amorphous Ga-Zn oxide (Ga:Zn = 1:2), Zn atom (with a share of the trapped electrons; neighbours O at 1.96, 2.06 and 2.15 Å; nearest metal Ga at 2.43 Å; 6.21 Å from the defect) at interstitial H (charge -1; as a hydroxyl; nearest metals Ga at 2.3 Å, Zn at 2.4 Å, Zn at 2.6 Å, Zn at 2.7 Å and Zn at 3.0 Å) by LAK ΔSCF on r²SCAN geometries (remark: not checked against measurements; a learned potential made the glass; metals trap two of the electrons, and in HSE06 such forms are almost never as stable as charge +1; includes a lasting rearrangement of the glass; without the cell's charged background, about 0.2 eV higher per unit of positive charge) → Zn 2p core-level binding energy shift relative to the Zn average in the defect-free film -0.39 eV
zinc-blende boron nitride, potassium hopping between interstitial positions, path: the lowest for long-range travel, charge +1 by HSE06 (remark: a rival form or path lies close; not checked against measurements) → pressure derivative of the migration barrier, dE_m/dP 2.2 Å3, dE_m/dε for in-plane biaxial strain, (001) plane (ε > 0 in tension, min. over orientations) -123 meV/%, strain derivative of the migration barrier for biaxial strain in the (001) plane (tensile positive), maximum over orientations -14 meV/%, minimum strain derivative of the migration barrier over orientations, uniaxial stress along [110] (tensile strain positive) -254 meV/%, upper limit over orientations of the slope of hopping barrier versus tensile strain, uniaxial loading along [110] 181 meV/%
TaN (P-6m2), Cr migration by the interstitial mechanism by optB86b-vdW on r²SCAN geometries (remark: not checked against measurements) → migration barrier within the (001) plane 3.29 eV, upper limit on the migration energy for diffusion in all three dimensions 3.77 eV, transition-state solution energy of Cr, highest saddle, vs. elemental bulk Cr 11.74 eV
2H-MoTe2 (P63/mmc) with Re on 2% of the Mo sites (2.6×10²⁰ cm⁻³), bulk layered crystal, periodic array of neutral dopants, at the undoped r2SCAN+rVV10 lattice, site symmetry mm2, no spin-orbit coupling by TASK on r²SCAN+rVV10 geometries (remark: not checked against measurements; another form is close in energy, and other methods may prefer it) → calculated mean energy of the majority-spin in-gap impurity band above the valence band maximum 0.58 eV, calculated E_min − E_VBM for the majority-spin impurity band in the gap 0.56 eV, calculated upper edge of the majority-spin impurity band in the gap, measured from the valence band maximum 0.60 eV, filling fraction of the dopant-induced majority-spin band in the gap 100 %, dopant (Re) contribution to the spin-majority defect band in the gap 26 %, in-gap IB weight on the NN atoms of Re (majority spin, ↑) 10 %
GaSb (110) surface, otherwise clean, reaction AsH2* → AsH* + H* (decomposition of an adsorbed fragment; the group's H moves to a surface Sb atom that is three or more bonds from its site, and its As atom bonds to a surface Ga atom that is two bonds from its site) at two bonded surface atoms (Ga-AsH2 and Sb-H), lateral cell area of 1.58 nm² by transition-state theory on HSE06-D3(BJ)//r²SCAN+rVV10 (remark: r2SCAN+rVV10 missed its lab check on barriers; the surface rearranged as it relaxed) → log10 k (k in s⁻¹) at 400 °C 0.5, log10 k (k in s⁻¹) at 550 °C 2.6, log10 k (k in s⁻¹) at 700 °C 4.1
carbon (Fd-3m), substitutional boron impurity adjacent to a substitutional magnesium impurity, 0 charge state, S = 1/2, symmetry close to Cs by r²SCAN on HSE06 geometries → total boron spin population 0.00 electrons, total carbon spin population 0.94 electrons, total magnesium spin population 0.06 electrons
LaF3(0001) facet, ligand transfer F* + Al(CH3)3 → CH3* + AlF(CH3)2, which hands CH3 to a top La atom (originally bonded to 9 F; already with 2 CH3 in place of as many F), A = 1.33 nm² per surface cell by r²SCAN+rVV10 → zero-point correction to the activation barrier from the adsorbed state 0.01 eV, ZPE correction to the transition-state energy (vs. separated reactants) 0.07 eV, ZPVE correction to the adsorption energy before reaction 0.06 eV
a (111) superlattice of perovskite CaTiO3 and CaHfO3, 2 and 2 cation planes in turn, stress-free, space group Pc, pseudocubic axes a ≤ b ≤ c, single domain at 0 K and fixed strain by PBEsol (remark: the same calculation in r2SCAN+rVV10 missed its lab check; r2SCAN+rVV10 overestimates undoped CaTiO3's permittivity) → smallest eigenvalue of the static dielectric tensor 59.7, second-largest eigenvalue of the total (electronic + ionic) dielectric tensor 79.2, largest eigenvalue of the static dielectric tensor 89.2